DFT results

a 5-atom W cluster on bare monoclinic ZrO2(-111), lowest heaped or upright form by r2SCAN+rVV10 -> shortest intracluster W–W distance 2.35 Å, shortest bond length to surface O 2.02 Å, Q$_{Bader}$ of the cluster 0.97 e, net spin magnetization of the cluster by Hirshfeld partitioning 0.2 μB, cluster adhesion energy referenced to the unrelaxed gas-phase cluster in its supported shape (positive means bound) 8.27 eV